Simulation summary

compound & system & method & remark & Bader charge of He [e] & largest displacement of an atom of the glass [Å] & strain energy of the glass [eV] \\
\hline
hydrogenated amorphous carbon (a-C:H) with 36% H (modelled as C96H54) & one He atom, at one cell's lowest site, centred 2.77 Å from the nearest atom of the undisturbed glass, closest contact He to H 2.77 Å, at rest & r²SCAN+rVV10 & the glass is a bond-switching model & -0.01 & 0.02 & 0.00 \\
phosphosilicate glass with one P to eight Si (modelled as Si32P4O74) & one He atom, at one cell's bottleneck, in a ring of 9 Si, 1 P and 10 O atoms, centred 2.21 Å from the nearest atom of the undisturbed glass, closest contact He to O 2.41 Å, at the transition state & r²SCAN+rVV10 & the glass is a bond-switching model & -0.02 & 0.20 & 0.03 \\
organosilicate glass (SiCOH) with 25% of its bridges as Si-CH2-Si (Si32C16O48H32 model) & one He atom, at the saddle point of the bottleneck found in one amorphous cell, encircled by 7 Si, 1 C and 6 O atoms, centered 2.03 Å from the closest unperturbed network atom, He and O making the closest contact at 2.25 Å & r²SCAN+rVV10 & the glass is a bond-switching model & -0.02 & 0.25 & 0.10 \\
densified amorphous SiO2 & one He atom, at one cell's bottleneck, in a ring of 8 Si and 8 O atoms, centred 1.91 Å from the nearest atom of the undisturbed glass, closest contact He to O 2.16 Å, at the transition state & r²SCAN+rVV10 & the glass is a bond-switching model & -0.02 & 0.27 & 0.13 \\